First-principles data

* Ge7SSe2Te4 (Cm, monoclinic), neutral vacancy on the Ge sublattice (site 4 of 7), 42 atoms per supercell, pure elements as reference: GGA-PBEsol energy of formation 0.6 eV
* strontium lead telluride Sr3PbTe4 (P4/mmm, tetragonal), neutral vacancy on the Pb sublattice, 32 atoms per supercell, pure elements as reference: WC (remark: doubtful: it includes the strain energy of another functional's geometry) energy of formation 2.8 eV
* intermetallic WPt9In2 (P4/mmm, tetragonal), neutral vacancy on the Pt sublattice (site 2 of 4), 24 atoms per supercell, pure elements as reference: HSE (remark: doubtful: it includes the strain energy of another functional's geometry) energy of formation 1.0 eV
* platinum tantalum selenide PtTa2Se6, neutral vacancy on the Se sublattice (site 1 of 3) in a sheet, 27 atoms per supercell, pure elements as reference: HSE (remark: doubtful: it includes the strain energy of another functional's geometry) energy of formation 2.9 eV
* β-LiSn, neutral vacancy on the Sn sublattice (site 2 of 2), supercell size: 24 atoms, chemical potential limit: Li-rich: AM05 (remark: doubtful: it includes the strain energy of another functional's geometry) energy of formation 0.2 eV
* yttrium aluminum germanide YAlGe (I4/mmm, tetragonal), neutral vacancy on the Al sublattice, 30 atoms per supercell, pure elements as reference: optB88-vdW (remark: doubtful: it includes the strain energy of another functional's geometry) energy of formation 0.1 eV
* InGa2Al3P6 (P3m1), neutral P vacancy (next to 3 Al and 1 Ga), 48-atom cell, from the pure elements: HSE (remark: doubtful: it includes the strain energy of another functional's geometry) energy of formation 4.4 eV
* strontium copper zinc antimonide Sr2CuZn2Sb3 (P63/mmc, hexagonal), neutral Zn self-interstitial, 48 atoms per supercell, pure elements as reference: r²SCAN energy of formation 1.5 eV
* intermetallic HfTiIr4Zn2 (P4/mmm, tetragonal), neutral Ti on the Ir site, 32 atoms per supercell, pure elements as reference: GGA-PBEsol energy of formation 1.4 eV
* Tl3FeCl5 (Fmmm), neutral Tl vacancy (14-fold site), 36-atom cell, from the pure elements: LDA (remark: doubtful: it includes the strain energy of another functional's geometry) energy of formation 0.9 eV
* intermetallic Ag3Al5 (P1, triclinic), neutral vacancy on the Al sublattice (site 3 of 5), supercell size: 32 atoms, chemical potential limit: Ag-rich: r²SCAN (remark: doubtful) energy of formation 0.8 eV
* Zr3InC (Pm-3m), neutral In vacancy, 40-atom cell, from the pure elements: r²SCAN energy of formation 4.0 eV
* CaRhZn (C2/m), neutral Rh-on-Zn antisite, 36-atom cell, from the pure elements: vdW-DF-cx (remark: doubtful: it includes the strain energy of another functional's geometry) energy of formation 0.1 eV
* In2Ga3PSb4 (Cm, monoclinic), neutral vacancy on the Sb sublattice (next to 3 Ga and 1 In), 30 atoms per supercell, pure elements as reference: vdW-DF-cx (remark: doubtful: it includes the strain energy of another functional's geometry) energy of formation 1.8 eV
* intermetallic MgVRu2 (P4/mmm, tetragonal), neutral vacancy on the vanadium sublattice, 32 atoms per supercell, pure elements as reference: HSE (remark: doubtful: it includes the strain energy of another functional's geometry) energy of formation 5.5 eV
* Mg2TeO5 (C2/c), neutral Te vacancy, 48-atom cell, from the pure elements: r2SCAN+D3(BJ) energy of formation 13.3 eV
* Ti2NbSn (P4/mmm), neutral Ti-on-Sn antisite, 32-atom cell, from the pure elements: MS-PBEl (remark: doubtful: it includes the strain energy of another functional's geometry) energy of formation 2.0 eV
* MgZn5S5Te (P3m1, trigonal), neutral S on the Te site, 48 atoms per supercell, pure elements as reference: TM (remark: doubtful: it includes the strain energy of another functional's geometry) energy of formation -1.1 eV
* CoNiGe4 (Fmmm), neutral Ni vacancy, 24-atom cell, from the pure elements: SOGGA (remark: doubtful: it includes the strain energy of another functional's geometry) energy of formation 1.1 eV
* scandium hafnium nitride ScHf5N6 (C2/m, monoclinic), neutral Sc on the Hf site (site 2 of 3), 36 atoms per supercell, pure elements as reference: GGA-PBEsol energy of formation -0.8 eV
* HgO (C2/c), neutral O vacancy, 36-atom cell, Hg-rich: PET-MAD-S 1.6 (machine-learned potential) (remark: doubtful: it includes the strain energy of another functional's geometry) energy of formation 0.5 eV
* yttrium aluminum nitride Y9Al3N2 (P-3m1, trigonal), neutral Al on the Y site (13-fold site), 28 atoms per supercell, pure elements as reference: vdW-DF3-opt1 (remark: doubtful: it includes the strain energy of another functional's geometry) energy of formation 0.5 eV
* Al2AsSb (Pmm2, orthorhombic), neutral Al on the As site (site 2 of 2), 48 atoms per supercell, pure elements as reference: SevenNet-0 (machine-learned potential) energy of formation 2.1 eV
* Al7P5As2 (Cm, monoclinic), neutral vacancy on the Al sublattice (site 1 of 7), 42 atoms per supercell, pure elements as reference: HSE energy of formation 5.7 eV